First-principles data

hexagonal perovskite RbMgH$_{3}$ (space group P6$_{3}$/mmc)
functional: r2SCAN meta-GGA
conduction-band density-of-states effective mass: 0.40 m₀
conduction-band effective DOS at 300 K: 6.4e+18 cm⁻³
energy distance from the lowest conduction band to the next: 0.51 eV
effective mass of holes: 0.96 m₀
hole DOS effective mass: 2.2 m₀
effective density of states in the valence band at 300 K: 8e+19 cm⁻³

RbNaNbCl6 (space group P-31c)
functional: r2SCAN+rVV10
m$_{h}$* (ab plane): 6.8 m₀
hole eff. mass (c direction): 15 m₀

GaAlVF6 (space group P312)
functional: r2SCAN+U
incompressibility: 43 GPa

layered perovskite Li$_{2}$SrTa$_{2}$O$_{7}$ (space group Cmcm)
functional: r2SCAN + SOC
spin-orbit-induced spin splitting in the valence band: 0.00 meV
coefficient α of the SOC-induced valence-band spin splitting: 0.00 eV Å
conduction-electron spin splitting: 0.00 meV
conduction-band spin-splitting coefficient α: 0.00 eV Å

Fe3Ru (space group P4/mmm)
functional: r2SCAN meta-GGA
number of electrons in occupied 3d states per Fe atom: 6.7
barycentre of the filled part of the Fe 3d band referenced to the Fermi energy: -2.70 eV
number of electrons in occupied 4d states per Ru atom: 7.4
barycentre of the filled part of the Ru 4d band referenced to the Fermi energy: -2.75 eV

Hf$_{6}$Pt$_{7}$Al$_{16}$ (space group Fm$\bar{3}$m)
functional: r2SCAN meta-GGA
volume-specific absorption cross-section σ$_{abs}$/V of a small sphere in H₂O (400–700 nm): 10 μm²/μm³
volume-specific absorption cross-section σ$_{abs}$/V of a small sphere in H₂O (700–1350 nm): 5.6 μm²/μm³

Zr4Cu2In5 (space group P2/m)
functional: r2SCAN meta-GGA
number of electrons in occupied 5p states per In atom: 2.2
barycentre of the filled part of the In 5p band referenced to the Fermi energy: -2.79 eV

EuPtIn$_{4}$ (space group Cmcm)
functional: r2SCAN meta-GGA
elastic tensor component C$_{44}$: 27.1 GPa
elastic tensor component C$_{55}$: 48.6 GPa
elastic tensor component C$_{66}$: 29.7 GPa